- Al2Mo3C (P4132), point defect Ag_Mo, 1 in every 12 substituted: r2SCAN meta-GGA density of states within about 0.4 eV of the Fermi level 0.561 states/eV per atom
- θ-aluminum(III) oxide(100) surface, thickness t = 11.5 Å: DFT-LDA ionization energy 7.2 eV
- NiVP (P-62m), point defect Va_V (q = 0), 27-atom simulation cell: HSE06 hybrid DFT density of states within about 0.4 eV of the Fermi level 0.445 states/eV per atom
- ZnAuFe (P4/nmm): SevenNet-l3i5 (machine-learned potential) (remark: doubtful: it relaxed to a cell whose proportions differ from the given one's by over 8%) formation energy -0.1 eV per atom